MgTlAs (P21/m, no. 11), neutral magnesium vacancy defect by r2SCAN meta-GGA => change in total supercell magnetisation on introducing a vacancy 0.00 μB